{"formula": "Im-3m K(100) on Amm2 BaTiO3(100)", "xc": "r²SCAN+rVV10 with HSE06 band edges", "remark": "this method failed a lab check: a barrier's change between two metals on one substrate", "n-type SBH [eV]": 0.157, "p-type SBH [eV]": 3.36}
{"formula": "Pm-3m NiAl(110) on Pm-3m RbMnF3(110)", "xc": "r²SCAN+rVV10 with HSE06 band edges", "remark": "this method failed a lab check: a barrier's change between two metals on one substrate", "n-type SBH [eV]": 2.46, "p-type SBH [eV]": 3.03}